Computed values

- SrYCuSe2S (Cmcm): r²SCAN (remark: without LO-TO splitting) highest Γ-point phonon frequency 291 cm-1
- YbCoGe2 (Cmcm): r²SCAN (remark: without LO-TO splitting) highest Γ-point phonon frequency 314 cm-1